Computed values

crystal & case & functional & remark & ⁴⁷Ti isotropic hyperfine coupling constant [MHz] & A$_{dip}$(⁴⁷Ti) (A∥ = A$_{iso}$ + 2A_dip) [MHz] \\
\hline
rutile titanium(IV) oxide & Tc substituting for Ti ($\mathrm{Tc_{Ti}}$), charge 0, spin 3/2, about D2h symmetry, nucleus: Ti with 6 O at 1.93 to 2.00 Å, 2.98 Å from the atom with the most spin, mean of 2 alike & r2SCAN on HSE06 geometries & hardly checked against measurements for such a metal; in a test radical the isotropic part was over 25% off the all-electron value & -2.79 & -0.15 \\